Simulation summary

We ran DFT-r2SCAN on YTaIr2Al [I-4m2] and found that its ε_2 at 3 eV excluding the intraband (Drude) term is 13 and its ε_2 at 5 eV excluding the intraband (Drude) term is 10.

When V2CAs [P6_3/mmc] is calculated with DFT-r2SCAN, the ε_2 at 0.5 eV excluding the intraband (Drude) term is 44, the ε_2 at 0.75 eV excluding the intraband (Drude) term is 46, the ε_2 at 1 eV excluding the intraband (Drude) term is 54, the ε_2 at 1.25 eV excluding the intraband (Drude) term is 38, the ε_2 at 1.5 eV excluding the intraband (Drude) term is 31 and the ε_2 at 2 eV excluding the intraband (Drude) term is 20.

When Ba2In4Sn3Ge [P-4m2] is calculated with DFT-r2SCAN, the ε_2 at 3 eV excluding the intraband (Drude) term is 16 and the ε_2 at 5 eV excluding the intraband (Drude) term is 4.9.

We ran DFT-r2SCAN on La6RuGa2 [P-62m] and found that its ε_2 at 3 eV excluding the intraband (Drude) term is 13 and its ε_2 at 5 eV excluding the intraband (Drude) term is 5.5.

We ran DFT-r2SCAN on the Cu-Ag-Ga compound Cu2AgGa [Pmmn] and found that its ε_2 at 0.5 eV excluding the intraband (Drude) term is 52, its ε_2 at 0.75 eV excluding the intraband (Drude) term is 34, its ε_2 at 1 eV excluding the intraband (Drude) term is 26, its ε_2 at 1.25 eV excluding the intraband (Drude) term is 18, its ε_2 at 1.5 eV excluding the intraband (Drude) term is 11 and its ε_2 at 2 eV excluding the intraband (Drude) term is 5.4.

When the Y-Au-Zn-Ga compound Y2Au3Zn4Ga [P-4m2] is calculated with DFT-r2SCAN, the ε_2 at 3 eV excluding the intraband (Drude) term is 10 and the ε_2 at 5 eV excluding the intraband (Drude) term is 7.0.

We ran DFT-r2SCAN on the titanium gallium silicide Ti2GaSi [Amm2] and found that its ε_2 at 3 eV excluding the intraband (Drude) term is 13 and its ε_2 at 5 eV excluding the intraband (Drude) term is 9.4.

When the Ti-Pd-Au compound Ti2Pd2Au [Cmcm] is calculated with DFT-r2SCAN, the ε_2 at 0.5 eV excluding the intraband (Drude) term is 71, the ε_2 at 0.75 eV excluding the intraband (Drude) term is 33, the ε_2 at 1 eV excluding the intraband (Drude) term is 23, the ε_2 at 1.25 eV excluding the intraband (Drude) term is 23, the ε_2 at 1.5 eV excluding the intraband (Drude) term is 19 and the ε_2 at 2 eV excluding the intraband (Drude) term is 20.

When Ti4PN2S [P-6m2] is calculated with DFT-r2SCAN, the ε_2 at 3 eV excluding the intraband (Drude) term is 11 and the ε_2 at 5 eV excluding the intraband (Drude) term is 8.0.

When Mg7Ni2In2 [Immm] is calculated with DFT-r2SCAN, the ε_2 at 0.5 eV excluding the intraband (Drude) term is 72, the ε_2 at 0.75 eV excluding the intraband (Drude) term is 44, the ε_2 at 1 eV excluding the intraband (Drude) term is 29, the ε_2 at 1.25 eV excluding the intraband (Drude) term is 24, the ε_2 at 1.5 eV excluding the intraband (Drude) term is 24 and the ε_2 at 2 eV excluding the intraband (Drude) term is 30.

When Ta2NbSi6 [C222] is calculated with DFT-r2SCAN, the ε_2 at 3 eV excluding the intraband (Drude) term is 23 and the ε_2 at 5 eV excluding the intraband (Drude) term is 20.

When the Mn-Ru-Ir compound MnRu2Ir5 [I4/mmm] is calculated with DFT-r2SCAN, the ε_2 at 3 eV excluding the intraband (Drude) term is 24 and the ε_2 at 5 eV excluding the intraband (Drude) term is 6.8.

We ran r²SCAN+rVV10 on the palladium rhodium selenide Pd3RhSe8 [R-3m] and found that its ε_2 at 0.5 eV excluding the intraband (Drude) term is 33, its ε_2 at 0.75 eV excluding the intraband (Drude) term is 17, its ε_2 at 1 eV excluding the intraband (Drude) term is 23, its ε_2 at 1.25 eV excluding the intraband (Drude) term is 18, its ε_2 at 1.5 eV excluding the intraband (Drude) term is 19 and its ε_2 at 2 eV excluding the intraband (Drude) term is 21.

We ran DFT-r2SCAN on the Pd-Pt-Al compound PdPt8Al2 [C2/m] and found that its ε_2 at 0.5 eV excluding the intraband (Drude) term is 128, its ε_2 at 0.75 eV excluding the intraband (Drude) term is 93, its ε_2 at 1 eV excluding the intraband (Drude) term is 67, its ε_2 at 1.25 eV excluding the intraband (Drude) term is 51, its ε_2 at 1.5 eV excluding the intraband (Drude) term is 34 and its ε_2 at 2 eV excluding the intraband (Drude) term is 22.

We ran DFT-r2SCAN on the La-Cu-Al compound La3CuAl3 [C2/m] and found that its ε_2 at 0.5 eV excluding the intraband (Drude) term is 75, its ε_2 at 0.75 eV excluding the intraband (Drude) term is 49, its ε_2 at 1 eV excluding the intraband (Drude) term is 35, its ε_2 at 1.25 eV excluding the intraband (Drude) term is 30, its ε_2 at 1.5 eV excluding the intraband (Drude) term is 29 and its ε_2 at 2 eV excluding the intraband (Drude) term is 24.

We ran r²SCAN+rVV10 on the Cd-Bi compound CdBi2 [C2/m] and found that its ε_2 at 3 eV excluding the intraband (Drude) term is 10 and its ε_2 at 5 eV excluding the intraband (Drude) term is 3.0.

When Y6PdAl2 [P42/mnm] is calculated with DFT-r2SCAN, the ε_2 at 0.5 eV excluding the intraband (Drude) term is 76, the ε_2 at 0.75 eV excluding the intraband (Drude) term is 47, the ε_2 at 1 eV excluding the intraband (Drude) term is 37, the ε_2 at 1.25 eV excluding the intraband (Drude) term is 27, the ε_2 at 1.5 eV excluding the intraband (Drude) term is 23 and the ε_2 at 2 eV excluding the intraband (Drude) term is 18.

We ran DFT-r2SCAN on Zr3C2As [P63/mmc] and found that its ε_2 at 0.5 eV excluding the intraband (Drude) term is 16, its ε_2 at 0.75 eV excluding the intraband (Drude) term is 9.7, its ε_2 at 1 eV excluding the intraband (Drude) term is 11, its ε_2 at 1.25 eV excluding the intraband (Drude) term is 13, its ε_2 at 1.5 eV excluding the intraband (Drude) term is 17 and its ε_2 at 2 eV excluding the intraband (Drude) term is 27.

We ran DFT-r2SCAN on ZrTiRh [Imma] and found that its ε_2 at 0.5 eV excluding the intraband (Drude) term is 44, its ε_2 at 0.75 eV excluding the intraband (Drude) term is 52, its ε_2 at 1 eV excluding the intraband (Drude) term is 45, its ε_2 at 1.25 eV excluding the intraband (Drude) term is 40, its ε_2 at 1.5 eV excluding the intraband (Drude) term is 35 and its ε_2 at 2 eV excluding the intraband (Drude) term is 26.

When Ti6Pt7Ga16 [Fm-3m] is calculated with DFT-r2SCAN, the ε_2 at 3 eV excluding the intraband (Drude) term is 17 and the ε_2 at 5 eV excluding the intraband (Drude) term is 11.

We ran DFT-r2SCAN on the Ti-Mn-Fe compound Ti3Mn2Fe [P4/mmm] and found that its ε_2 at 3 eV excluding the intraband (Drude) term is 20 and its ε_2 at 5 eV excluding the intraband (Drude) term is 11.

When the calcium nickel silicide Ca3Ni2Si4 [C2/m] is calculated with DFT-r2SCAN, the ε_2 at 3 eV excluding the intraband (Drude) term is 11 and the ε_2 at 5 eV excluding the intraband (Drude) term is 6.9.

When the erbium platinum silicide ErPt2Si2 [I4/mmm] is calculated with DFT-r2SCAN, the ε_2 at 3 eV excluding the intraband (Drude) term is 11 and the ε_2 at 5 eV excluding the intraband (Drude) term is 7.8.

When Pd5SbTe [P4/mmm] is calculated with DFT-r2SCAN, the ε_2 at 0.5 eV excluding the intraband (Drude) term is 47, the ε_2 at 0.75 eV excluding the intraband (Drude) term is 33, the ε_2 at 1 eV excluding the intraband (Drude) term is 20, the ε_2 at 1.25 eV excluding the intraband (Drude) term is 17, the ε_2 at 1.5 eV excluding the intraband (Drude) term is 17 and the ε_2 at 2 eV excluding the intraband (Drude) term is 10.

When Fe2Al3Si3 [P21/c] is calculated with DFT-r2SCAN, the ε_2 at 0.5 eV excluding the intraband (Drude) term is 27, the ε_2 at 0.75 eV excluding the intraband (Drude) term is 18, the ε_2 at 1 eV excluding the intraband (Drude) term is 12, the ε_2 at 1.25 eV excluding the intraband (Drude) term is 12, the ε_2 at 1.5 eV excluding the intraband (Drude) term is 13 and the ε_2 at 2 eV excluding the intraband (Drude) term is 16.

When antiperovskite La3SnC is calculated with DFT-r2SCAN, the ε_2 at 3 eV excluding the intraband (Drude) term is 13 and the ε_2 at 5 eV excluding the intraband (Drude) term is 9.6.

We ran DFT-r2SCAN on the Mo-Mn-Fe compound MoMnFe2 [F-43m] and found that its ε_2 at 3 eV excluding the intraband (Drude) term is 26 and its ε_2 at 5 eV excluding the intraband (Drude) term is 9.9.

When Y3Ni2Au [P4/mmm] is calculated with DFT-r2SCAN, the ε_2 at 0.5 eV excluding the intraband (Drude) term is 32, the ε_2 at 0.75 eV excluding the intraband (Drude) term is 19, the ε_2 at 1 eV excluding the intraband (Drude) term is 14, the ε_2 at 1.25 eV excluding the intraband (Drude) term is 13, the ε_2 at 1.5 eV excluding the intraband (Drude) term is 10 and the ε_2 at 2 eV excluding the intraband (Drude) term is 8.1.

We ran DFT-r2SCAN on Ba2Pt6SbP [C2/m] and found that its ε_2 at 0.5 eV excluding the intraband (Drude) term is 47, its ε_2 at 0.75 eV excluding the intraband (Drude) term is 34, its ε_2 at 1 eV excluding the intraband (Drude) term is 27, its ε_2 at 1.25 eV excluding the intraband (Drude) term is 21, its ε_2 at 1.5 eV excluding the intraband (Drude) term is 20 and its ε_2 at 2 eV excluding the intraband (Drude) term is 19.

When the Cu-Ag-Al compound Cu2AgAl2 [P4/mbm] is calculated with DFT-r2SCAN, the ε_2 at 0.5 eV excluding the intraband (Drude) term is 49, the ε_2 at 0.75 eV excluding the intraband (Drude) term is 57, the ε_2 at 1 eV excluding the intraband (Drude) term is 39, the ε_2 at 1.25 eV excluding the intraband (Drude) term is 40, the ε_2 at 1.5 eV excluding the intraband (Drude) term is 46 and the ε_2 at 2 eV excluding the intraband (Drude) term is 37.

When the Ti-Cu-Zn compound TiCuZn6 [P4/mmm] is calculated with DFT-r2SCAN, the ε_2 at 3 eV excluding the intraband (Drude) term is 15 and the ε_2 at 5 eV excluding the intraband (Drude) term is 8.5.

We ran r²SCAN+rVV10 on SrAu2BiSb [P21/m] and found that its ε_2 at 3 eV excluding the intraband (Drude) term is 18 and its ε_2 at 5 eV excluding the intraband (Drude) term is 6.5.